Calculations on zinc-blende Si0.5Ge0.5 with r²SCAN yield an energy relative to the Cm structure of -8.82 meV/atom.